DFT results

| crystal | symmetry | theory | remark | result |
|---|---|---|---|---|
| Ni$_2$Sb$_2$Se$_5$ | #139 | r2SCAN+rVV10 | the magnetic order is undecided | maximum local magnetic moment 0.71 Bohr magnetons; μ_0M_s 0.00 T; absolute DOS spin polarization at E$_F$ 0.00 %; energetic preference for ferromagnetism over the lowest-lying alternative ordering 0.0 meV per magnetic atom |
| Mn$_3$SiSe$_5$ | #12 | r2SCAN+rVV10 | the magnetic order is undecided | total magnetic moment per atom 0.4 μB per atom |
| Nb$_2$VSe$_8$S(100) | #11 | r2SCAN+rVV10 | - | surface energy 0.3 J/m² |
| Sn3BN5 | P2/m | r2SCAN | - | calculated bandgap energy 1.8 eV |